DFT results

Ca3 In4 La1 [R-3m, rhombohedral] by DFT (r2SCAN) => avg. Bader charge (Ca) 1.31 e, avg. Bader charge (La) 1.21 e, avg. Bader charge (In) -1.29 e
Gd1 Sc1 Si1 [I4/mmm, tetragonal] by DFT (r2SCAN) => Drude plasma energy ħΩ_p 2.31 eV, rms band velocity at the Fermi level 3.25 ×10⁵ m/s, electrical resistivity times electron MFP 32.2 ×10⁻¹⁶ Ω m², min. plasma freq. 1.58 eV, highest plasma frequency ω_p in any direction 2.60 eV, figure of merit ρλ along the optimal transport axis 25.6 ×10⁻¹⁶ Ω m²
Ba4Zn6F19 [I23] by DFT (r2SCAN) => wavelength at the reflectance minimum 730 nm, reflectance at the dip minimum 0.0 %
Ba1 Ga3 Ru2 [Cmcm, orthorhombic] by DFT (r2SCAN) => average volume of barium atoms by Bader partitioning 26.2 Å^3, average volume of ruthenium atoms by Bader partitioning 20.2 Å^3, average volume of gallium atoms by Bader partitioning 17.1 Å^3